the reaction CH3CH2OH* → CH3CHOH* + H* on Rh(111) precovered with 1.3 hfac per nm² (1.57 nm² cell, hfac: hexafluoroacetylacetonate) was studied in rev-vdW-DF2, where its length of the breaking C-H bond in the transition state equals 1.51 Å, its ν‡ (magnitude of the imaginary frequency, fixed slab) equals 876 1/cm, its q_Bader(ads) at the TS equals 0.13 e and its ΔE_ZPE‡ for the forward reaction equals -0.17 eV.